{"compound": "tetragonal NbTi4N4", "space_group": "#87", "method": "HSE12", "density of states within about 0.4 eV of the Fermi level [states/eV per atom]": 0.288}